Simulation summary

Compound, Space group, Theory, Result
Ba2YPaO6, R-3, r2SCAN with spin-orbit coupling, VBM spin splitting (r2SCAN) 0.000 meV; Rashba parameter at the VBM (r2SCAN) 0.00 eV Å; conduction-band-edge spin splitting calculated with r²SCAN 0.000 meV; Rashba parameter at the conduction band minimum (r2SCAN) 0.00 eV Å; valley splitting energy at the top of the valence band with the r2SCAN meta-GGA 0.000 meV
TlGeI2Br, Pc, r2SCAN with spin-orbit coupling, VBM spin splitting (r2SCAN) 2 meV; Rashba parameter at the VBM (r2SCAN) 0.20 eV Å; single-axis spin fraction at the valence band edge in r²SCAN 57 %; overall weight of one spin axis in the VB-edge spin texture with the r2SCAN meta-GGA 57 %; conduction-band-edge spin splitting calculated with r²SCAN 62 meV
CsI3Cl2, Amm2, r2SCAN with spin-orbit coupling, VBM spin splitting (r2SCAN) 201 meV; conduction-band-edge spin splitting calculated with r²SCAN 36 meV; Rashba parameter at the conduction band minimum (r2SCAN) 0.31 eV Å; uniaxial spin fraction at the CB edge (r2SCAN) 91 %; overall proportion of CBM spin polarization along one axis from r2SCAN 91 %
Mo2B2TeSe5, P3m1, r2SCAN with spin-orbit coupling, VBM spin splitting (r2SCAN) 0.000 meV; Rashba parameter at the VBM (r2SCAN) 0.00 eV Å; conduction-band-edge spin splitting calculated with r²SCAN 20 meV; valley splitting energy at the top of the valence band with the r2SCAN meta-GGA 0.000 meV
CsAuSe2, P4/mbm, r2SCAN with spin-orbit coupling, VBM spin splitting (r2SCAN) 0.000 meV; Rashba parameter at the VBM (r2SCAN) 0.00 eV Å; conduction-band-edge spin splitting calculated with r²SCAN 0.000 meV; Rashba parameter at the conduction band minimum (r2SCAN) 0.00 eV Å; valley splitting energy at the top of the valence band with the r2SCAN meta-GGA 0.000 meV
Tl2Bi2MgTe5, P3m1, r2SCAN with spin-orbit coupling, VBM spin splitting (r2SCAN) 65 meV; Rashba parameter at the VBM (r2SCAN) 1.87 eV Å; single-axis spin fraction at the valence band edge in r²SCAN 50 %; conduction-band-edge spin splitting calculated with r²SCAN 86 meV; Rashba parameter at the conduction band minimum (r2SCAN) 2.46 eV Å
bismuth(III) telluride (Bi2Te3), R3m, r2SCAN with spin-orbit coupling, VBM spin splitting (r2SCAN) 149 meV; conduction-band-edge spin splitting calculated with r²SCAN 464 meV; Rashba parameter at the conduction band minimum (r2SCAN) 0.03 eV Å; valley splitting energy at the top of the valence band with the r2SCAN meta-GGA 0.000 meV